With PBEsol ΔSCF on r2SCAN+rVV10 geometries, we obtain for a surface O atom (bonded to Si, and to Si of the adsorbate; 0.3 Å below the adsorbate-free surface's top heavy atom) beside the adsorbed product of the step O-Si(nPr)Cl2* + H → O-SiCl2* + C3H8 (earlier: Si(nPr)Cl3 binds at O-H and loses Cl as HCl) on hydroxylated α-cristobalite SiO2(101) (single silanols, 4.9 OH/nm²) (adsorbate coverage of 0.61 per nm²) (remark: its lab check passed, but had no case like this; the product may have lower forms) a core-level O 1s binding energy (from the vacuum level of the adsorbate-free surface, calibrated to one measured line) of 538.25 eV and a core-level O 1s binding-energy shift (relative to the substrate's own line) of 0.31 eV.